Sb2Sn2Ti3 [C2/m] / DFT-PBEsol / mean density of states in a window of roughly ±0.2 eV centred on E_F: 0.857 states/eV per atom